First-principles data

At the PET-OMat-S (machine-learned potential) level, Ge3Sn3N8 [C2] shows a wavenumber of the lowest-lying optical phonon at the Brillouin zone centre (negative if imaginary) of 82.92 1/cm.
According to GGA-PBEsol, Ga2SbAs [P3m1] has a wavenumber of the lowest-lying optical phonon at the Brillouin zone centre (negative if imaginary) of 40.34 1/cm.
According to PET-MAD-S 1.6 (machine-learned potential), In2PAs [Pca21] has a wavenumber of the lowest-lying optical phonon at the Brillouin zone centre (negative if imaginary) of 54.14 1/cm.
In experiments on BaTiO3 (P4mm), the electronic permittivity is 5.4, the refractive index is 2.365 (at 546 nm) and the size of the birefringence is 0.073 (tetragonal, single crystal, 293 K, average of four crystals, optically negative). At the GGA-PBE level, tetragonal BaTiO3 [P4mm] shows a wavenumber of the lowest-lying optical phonon at the Brillouin zone centre (negative if imaginary) of -131.8 1/cm, a one-third of the trace of the high-frequency dielectric tensor of 5.824, an orientationally averaged refractive index in the long-wavelength limit of 2.413 and a birefringence Δn (n_e − n_o) of -0.223.